DFT results

Task: estimate the optB88-vdW result for GaAlPN (I-4m2).
Answer: ΔEf -0.02 eV atom⁻¹

Q: What does DFT-PBEsol give for GaSc₂N₃ (Immm)?
A: The ΔEf is -1.40 eV atom⁻¹.